Calculations on Nb2CN in P3m1 with PET-OMat-S (machine-learned potential) yield a cell volume per atom of 14.0 Å3/atom.